Simulation summary

Within r2SCAN, an upper bound, alpha-cesium molybdate is found to have a depth of the polar well of 0.0 meV per atom and a barrier to reversing the polarisation of 0.0 meV per atom.